- BaPd2P4 (barium palladium phosphide) (space group I4/mmm, tetragonal), (211) surface plane: r²SCAN r²SCAN adsorption energy E_ads of molecularly adsorbed H2S -0.48 eV
- Ni3Si4 (nickel silicide) (space group C2/m, monoclinic), (20-1) surface plane: r²SCAN r²SCAN adsorption energy E_ads of molecularly adsorbed H2S -0.29 eV
- Ta-Ni-Ru compound Ta2Ni3Ru3 (space group Pmmm, orthorhombic), (112) surface plane: r²SCAN r²SCAN adsorption energy E_ads of molecularly adsorbed H2S -1.40 eV
- La5Pd2Sb (space group I4/mcm), (001) surface: r²SCAN r²SCAN adsorption energy E_ads of molecularly adsorbed H2S -0.70 eV
- Nd-Pd-Zn compound NdPdZn (space group P-62m, hexagonal), (11-21) surface plane: r²SCAN r²SCAN adsorption energy E_ads of molecularly adsorbed H2S -0.65 eV
- Ca-Pd-Pb compound CaPdPb (space group P-62m, hexagonal), (11-21) surface plane: r²SCAN r²SCAN adsorption energy E_ads of molecularly adsorbed H2S -0.57 eV
- Y-Ni-Sn compound YNiSn (space group Pnma, orthorhombic), (101) surface plane: r²SCAN r²SCAN adsorption energy E_ads of molecularly adsorbed H2S -0.91 eV
- Fe-Ni-Zn compound FeNi4Zn3 (space group P4/mmm, tetragonal), (001) surface plane: r²SCAN r²SCAN adsorption energy E_ads of molecularly adsorbed H2S -0.77 eV
- La2Pd4GaGe3 (lanthanum palladium gallium germanide) (space group P4mm, tetragonal), (001) surface plane: r²SCAN r²SCAN adsorption energy E_ads of molecularly adsorbed H2S -0.58 eV
- PdGeSb (space group P2_1/c, monoclinic), (100) surface plane: r²SCAN r²SCAN adsorption energy E_ads of molecularly adsorbed H2S -0.36 eV
- Sm-Pd-Ga compound SmPd2Ga (space group Pnma, orthorhombic), (101) surface plane: r²SCAN r²SCAN adsorption energy E_ads of molecularly adsorbed H2S -0.81 eV